DFT results

According to rev-vdW-DF2, the reaction CH3C(CH2)O* + O* → CH2C(CH2)O* + OH* on Ru(10-15) (remark: not checked against measurements) has a reaction energy (each species adsorbed separately) of 0.06 eV.
At the r2SCAN+rVV10 with HSE06 band edges level, interstitial Ag in 2H-MoS2 in P63/mmc (with the pure elements as reservoirs) (remark: a lower state may be missing; not checked against measurements) shows a formation energy with Fermi level in mid gap of 1.78 eV and a most stable charge with Fermi level in mid gap of 1 e.